First-principles data

crystal & symmetry & case & functional & remark & ionization potential [eV] & experimental value \\
\hline
Al3BN2P2 & P3m1 & (11-20) surface, 8.2 Å film & HSE12s & doubtful: this k-mesh is coarse for a metal & 5.3 & - \\
CN$_2$Pb & Pnma & nanosheet, 2 ML & HSE06 & - & 5.0 & - \\
MoSe$_4$Zr & - & nanosheet & r2SCAN & - & 6.0 & - \\
α-Rb$_2$Te & - & (010) slab, 11.0 Å slab & vdW-DF3-opt2 & - & 3.4 & Rb2Te (phase not stated): ionisation energy = 3.7 eV (photoemission threshold) \\
PbMnBr4 & P2/m & sheet, 1 layer & rVV10 & - & 6.3 & - \\
ClCrS & Pmmn & nanosheet, number of layers: 1 & HSE12 & - & 7.7 & - \\
CsCdAs & P4/nmm & (100) surface, 13.8 Å film & HISS & - & 3.2 & - \\
LuYO4 & - & (010) film, about 7 Å thick (on the ordered crystal's own axes) & r2SCAN & - & 4.4 & - \\
Ag$_2$CoF$_6$Pd & P-1 & (110) slab, 6.4 Å slab & HSEsol & - & 7.7 & - \\
Ge5SSe3Te & R3m & (11-20) surface, 4.0 Å film & r2SCAN & - & 5.1 & - \\
CGe$_6$Si & Cm & (010) slab, 3.8 Å slab & optB88-vdW & - & 4.7 & - \\
ordered BiOBr$_{0.5}$I$_{0.5}$ & P4mm & nanosheet, number of layers: 1 & HSE06+D3(BJ) & doubtful & 7.0 & - \\